bare, unpassivated (10-10) AlN, reacted SiMe3(NHSiMe3) (split into C5H16NSi2 (on Al and N) and CH3 (on Al)), surface coverage 0.59 nm⁻² by r2SCAN on r2SCAN+rVV10 geometries (remark: other products may be lower) → adsorbate-induced vacuum level shift relative to the adsorbate-free surface -0.49 eV
bare m-HfO2(-111) surface, intact adsorbed SiMe3(OMe), surface coverage 0.76 nm⁻² by r2SCAN on r2SCAN+rVV10 geometries → adsorbate-induced vacuum level shift relative to the adsorbate-free surface -0.94 eV
dehydrated amorphous SiO2 with strained, exposed Si sites and 1.4 free OH/nm², intact adsorbed Zr(NEtMe)4, surface coverage 0.69 nm⁻² by r2SCAN on r2SCAN+rVV10 geometries (remark: one small patch, and a learned potential made the glass; the surface is metastable, as it has a lower form; at best metastable, as a reacted form is lower) → adsorbate-induced vacuum level shift relative to the adsorbate-free surface -0.93 eV